Calculated properties

harmonic transition-state theory on RPBE//rev-vdW-DF2 predicts that the reaction Ru(dmbd)(CO)3* → Ru(CO)3* + dmbd* on Ru(0001) precovered with 7.5 CO per nm² (1.59 nm² cell, dmbd: 2,3-dimethylbutadiene) (remark: DFT didn't follow the whole path; an earlier saddle may be higher; may be too fast, as any rise to the separated fragments isn't counted; the reactant is unbound in this method, so this means little) has a log₁₀ of the forward rate constant kf (s⁻¹) at 200 °C of -26.9, a log₁₀ of the forward rate constant kf (s⁻¹) at 300 °C of -20.1 and a log₁₀ of the forward rate constant kf (s⁻¹) at 400 °C of -15.3.

HISS gives C_O-H complex near the a-Al2O3/a-InGaZn4O7 interface (0.3 Å from interface 1 on the amorphous Al2O3 side) (remark: one site in one model; the same calculation in HSE06 missed its lab check) a (+1/-1) charge transition level above the a-InGaZn4O7 VBM of 2.83 eV.

DFT-r2SCAN gives a Zn atom (neighbours O at 1.94, 1.95 and 1.97 Å; H at 1.66 Å; nearest metal Zn at 2.77 Å; 1.66 Å from the defect) at an O vacancy holding two H (charge 0; as two H on metals; the missing O was bonded to 2 In and 2 Zn; nearest metals In at 2.1 Å, Zn at 2.3 Å, In at 2.4 Å, Zn at 2.6 Å and Zn at 3.7 Å) in amorphous phase of In-Ga-Zn-O with 5:1:3 cation stoichiometry (remark: such values missed their lab check; a learned potential made the glass) a ⁶⁷Zn quadrupole coupling constant (C_Q) of 24.3 MHz and an EFG asymmetry parameter η of 0.46.

DFT (LDA) predicts that Hf0.5Zr0.5O2, tetragonal, S.G. P42/nmc, cation sites 12.5% Al and 6.25% Mo (stress-free, Hf13Zr13Al4Mo2O64 SQS supercell, one configuration) (remark: the same calculation in r2SCAN+rVV10 missed its lab check; the tetragonal cell is distorted, and is tetragonal only on average) has an energy relative to the polar orthorhombic Pca2_1 phase of -49.6 meV per formula unit.

r²SCAN+rVV10 gives the band of the O-H stretch of hydrogen-bonded OH bonded to Si (the highest in wavenumber of 3 such; one mode per cell) at the reacting site after the step O-H* + Si(nPr)(OMe)3 → O-Si(OMe)3* + C3H8 on α-cristobalite SiO2(101) with 4.9 single silanols per nm² (1.6 nm² cell) (remark: such values missed their lab check in r2SCAN+rVV10; the product may have lower forms; rough for a hydrogen-bonded group) a Morse-corrected vibrational frequency of 3411 cm⁻¹.

PBEsol on rescaled r²SCAN geometries gives a freestanding 3.09-nm-thick (100)-oriented thin film of osmium monosilicide (OsSi) (space group Pm-3m) (21 atomic layers, Si-terminated on both sides, T = 300 K, transport along [010]) (remark: not checked against measurements; functionals differ widely on its moments) a ballistic conductance per unit width of 21.2 G₀/nm, a ballistic conductance per unit area of 0.533 ×10¹⁵ S/m², a ballistic G/A as a fraction of the bulk value of 1.20 and a relative conductivity σ/σ_bulk (constant-τ approximation, same τ for both) of 0.721.

DFT-r2SCAN gives Os diffusion by exchange with a vacancy in niobium(IV) carbide (NbC) (space group Fm-3m) (substitutional on the Nb site, paired with V_Nb) a Bader charge on Os in the most stable configuration of 0.77 e, a local magnetic moment on Os in the most stable configuration of 0 μB, a relaxation volume in the lowest-energy state of -5.1 Å3 and a nearest osmium-carbon separation in the lowest-energy state of 2.14 Å.

LDA on r²SCAN+rVV10 geometries gives a polar o-phase (Pca21) HfO2 (101) film with 8 layers of metal ions and vacuum on both sides ([001] polar axis, 1×2 in-plane cell, 1 F⁻ per 73 Å² cell added to the positive side, each paired with one F replacing O on the negative side) (remark: not checked against measurements; includes the effect of the field from its faces' net charge; the bare film is only metastable) a ΔE_rxn per surface charge pair for bare slab + HF → modified slab + H2O of -4.714 eV.

rev-vdW-DF2 gives subsurface interstitial H under the ferromagnetic Co(0001) surface (the most weakly bound atom of an adsorbed layer of 10.5 H atoms/nm² (5 per cell), with the others left on the surface, most stable site 2.15 to 4.3 Å deep) a z(H) − z(top atoms of clean surface) of -2.96 Å, a r(H–nearest Co) of 1.78 Å, a nearest-neighbor H–H distance between this atom and the rest of the layer of 4.65 Å, a QTAIM charge of H of -0.24 e and a change in the slab's magnetic moment of -1.5 μB.

DFT-r2SCAN gives a complex of Si replacing La and H at an interstitial site in A-type lanthanum(III) oxide (charge +2, atom: O with 1 H at 0.98 Å and 5 La at 2.61 to 2.82 Å, 1.0 Å from the defect) a ground-state partial charge on oxygen from Bader analysis of -1.41 e and a change in O Bader charge relative to the perfect crystal of 0.03 e.

DFT-r2SCAN gives an O atom (bonded to 3 Ga; 2.09 Å from the defect) at an O vacancy with one H 3.9 Å away (charge -1; as H on metal; the missing O was bonded to 1 Ga and 3 Zn; the metals nearest to the vacant site are Ga at 1.6 Å, Zn at 1.6 Å, Ga at 2.0 Å, Ga at 3.2 Å and Ga at 3.3 Å) in amorphous phase of In-Ga-Zn-O with 1:3:2 cation stoichiometry (remark: such values missed their lab check; a learned potential made the glass; it may ionize in a larger cell; metals trap two of the electrons, and in HSE06 such forms are almost never as stable as charge +1) a C_Q (e²qQ/h) of ¹⁷O of 5.07 MHz and an EFG asymmetry parameter η of 0.73.

DD-r²SCAN predicts that a complex of Ca replacing Al and H at an interstitial site in wurtzite aluminum nitride (space group P63mc) (net spin moment: 0 μB for charge 0, 1 μB for charge -1, metastable defect configuration for charge -1) (remark: one charge is never the lowest (negative U); from an extrapolated curve; such values missed their lab check) has a structural relaxation energy of the q = -1 state from the atomic positions of the q = 0 state of 1.62 eV.

DFT-r2SCAN gives an O vacancy near the interface of monoclinic ZrO2(001) on amorphous SiO2 (0.2 Å into the monoclinic ZrO2 from interface 1, total charge 0, reaction: the O vacancy + H2 → 2 H on its cations) (remark: one path at one site in one model; not checked against measurements) an Ea,fwd of 0.63 eV, an ETS − EFS of 1.60 eV and a reaction energy ΔEr (EFS − EIS) of -0.98 eV.

optB86b-vdW on r²SCAN geometries gives In migration by the vacancy mechanism in ZrC (space group Fm-3m) (on C's site, paired with a vacancy of C, rich limits set by the pure elements or spontaneous vacancies, ignoring other compounds) (remark: the same calculation in r2SCAN missed its lab check; diffusion in real samples may be far faster) a Q with thermal equilibrium vacancies (Zr-rich limit) of 3.32 eV and a Q with thermal equilibrium vacancies (C-rich limit) of 4.51 eV.

PBEsol on r²SCAN geometries gives W diffusion by exchange with a vacancy in elemental silver (Ag) (space group Fm-3m) (substitutional on the Ag site, paired with V_Ag) a local magnetic moment on W in the most stable configuration of 0.6 μB.

r²SCAN on r²SCAN+rVV10 geometries gives the reaction Hf-O + HCl → Hf-Cl + H-O of one molecule with one Hf-O bond in a-Hf2Si2O5N2 (minimum from a search over such bonds) (remark: barely checked against measurements; a learned potential made the glass; probably about 0.2 eV too low, to judge by coupled cluster on molecules; the search is unsure in glasses with a metal; the molecule may have easier ways to react; the attacked bond doesn't fully break) an energy of the transition state with respect to the separated reactants (free molecule and glass) of 0.58 eV.